{"formula": "Pt", "sg": "Fm-3m", "case": "He migration by the interstitial mechanism, at the highest saddle for diffusion in three dimensions, He next to 4 Pt", "xc": "DFT-r2SCAN", "remark": "run without spin, though r2SCAN would give the crystal moments", "shortest He-Pt distance [Å]": 1.88, "distance of He from the nearest ideal Pt site [Å]": 1.53, "length of He's hop [Å]": 1.24}